Computed values

C₈H₂₀N₂O₄ (P1̄) | r2SCAN+rVV10 shifted to the HSE06 gap | energy at which direct absorption first reaches 1 per micrometre 5.55 eV | calculated excess of the optical onset over the energy gap 0.07 eV | energy at which direct absorption first reaches 10 per micrometre 6.02 eV | 589 nm absorption coefficient due to k-conserving transitions 0.00 per μm | ideal solar cell efficiency η (thickness L = 0.5 μm, direct absorption) 0.0 %
Rb₂HfI₂Cl₄ (I4/mmm) | r2SCAN+rVV10 shifted to the HSE06 gap | energy at which direct absorption first reaches 1 per micrometre 4.18 eV | calculated excess of the optical onset over the energy gap 0.11 eV | energy at which direct absorption first reaches 10 per micrometre 4.34 eV | 589 nm absorption coefficient due to k-conserving transitions 0.00 per μm | ideal solar cell efficiency η (thickness L = 0.5 μm, direct absorption) 0.0 %
NiTc2O8 (C2/m) | r2SCAN+U+rVV10 shifted to the HSE06 gap | energy at which direct absorption first reaches 1 per micrometre 4.08 eV | calculated excess of the optical onset over the energy gap 0.10 eV | energy at which direct absorption first reaches 10 per micrometre 4.26 eV | 589 nm absorption coefficient due to k-conserving transitions 0.00 per μm | ideal solar cell efficiency η (thickness L = 0.5 μm, direct absorption) 0.0 %
(NH₄)₂Cu(PO₃F)₂·2H₂O (C2/m) | r2SCAN+rVV10 shifted to the HSE06 gap | energy at which direct absorption first reaches 1 per micrometre 5.37 eV | calculated excess of the optical onset over the energy gap 1.06 eV | energy at which direct absorption first reaches 10 per micrometre 5.40 eV | 589 nm absorption coefficient due to k-conserving transitions 0.00 per μm | ideal solar cell efficiency η (thickness L = 0.5 μm, direct absorption) 0.0 %
RbBaNbS₄ (rubidium barium niobium sulfide) (P2₁/m) | r2SCAN+rVV10 shifted to the HSE06 gap | energy at which direct absorption first reaches 1 per micrometre 3.44 eV | calculated excess of the optical onset over the energy gap 0.27 eV | energy at which direct absorption first reaches 10 per micrometre 3.58 eV | 589 nm absorption coefficient due to k-conserving transitions 0.00 per μm | ideal solar cell efficiency η (thickness L = 0.5 μm, direct absorption) 1.5 %
Tl5Br2F3 (C2/m) | r2SCAN+rVV10 shifted to the HSE06 gap | energy at which direct absorption first reaches 1 per micrometre 3.47 eV | calculated excess of the optical onset over the energy gap 0.38 eV | energy at which direct absorption first reaches 10 per micrometre 3.58 eV | 589 nm absorption coefficient due to k-conserving transitions 0.00 per μm | ideal solar cell efficiency η (thickness L = 0.5 μm, direct absorption) 1.5 %
CsIn(CO₃)₂ (R3̄) | r2SCAN shifted to the HSE06 gap | energy at which direct absorption first reaches 1 per micrometre 6.02 eV | calculated excess of the optical onset over the energy gap 0.73 eV | energy at which direct absorption first reaches 10 per micrometre 6.56 eV | 589 nm absorption coefficient due to k-conserving transitions 0.00 per μm | ideal solar cell efficiency η (thickness L = 0.5 μm, direct absorption) 0.0 %
CsAlSnF₆ (cesium aluminum tin fluoride) (Cm) | r2SCAN shifted to the HSE06 gap | energy at which direct absorption first reaches 1 per micrometre 6.29 eV | calculated excess of the optical onset over the energy gap 0.57 eV | energy at which direct absorption first reaches 10 per micrometre 6.34 eV | 589 nm absorption coefficient due to k-conserving transitions 0.00 per μm | ideal solar cell efficiency η (thickness L = 0.5 μm, direct absorption) 0.0 %
RbKH₂ (rubidium potassium hydride) (R3̄m) | r2SCAN shifted to the HSE06 gap | energy at which direct absorption first reaches 1 per micrometre 4.14 eV | calculated excess of the optical onset over the energy gap 0.00 eV | energy at which direct absorption first reaches 10 per micrometre 4.29 eV | 589 nm absorption coefficient due to k-conserving transitions 0.00 per μm | ideal solar cell efficiency η (thickness L = 0.5 μm, direct absorption) 0.0 %
C14H16ClNO2 (P21) | r2SCAN+rVV10 shifted to the HSE06 gap | energy at which direct absorption first reaches 1 per micrometre 5.37 eV | calculated excess of the optical onset over the energy gap 0.04 eV | energy at which direct absorption first reaches 10 per micrometre 5.40 eV | 589 nm absorption coefficient due to k-conserving transitions 0.00 per μm | ideal solar cell efficiency η (thickness L = 0.5 μm, direct absorption) 0.0 %
CsNa₃I₄ (cesium sodium iodide) (Cmmm) | r2SCAN+rVV10 shifted to the HSE06 gap | energy at which direct absorption first reaches 1 per micrometre 4.40 eV | calculated excess of the optical onset over the energy gap 0.07 eV | energy at which direct absorption first reaches 10 per micrometre 5.39 eV | 589 nm absorption coefficient due to k-conserving transitions 0.00 per μm | ideal solar cell efficiency η (thickness L = 0.5 μm, direct absorption) 0.0 %
Mg₃FeCr₈O₁₆ (magnesium iron chromium oxide) (P1) | r2SCAN+U shifted to the HSE06 gap | energy at which direct absorption first reaches 1 per micrometre 3.27 eV | calculated excess of the optical onset over the energy gap 0.03 eV | energy at which direct absorption first reaches 10 per micrometre 4.55 eV | 589 nm absorption coefficient due to k-conserving transitions 0.00 per μm | ideal solar cell efficiency η (thickness L = 0.5 μm, direct absorption) 2.3 %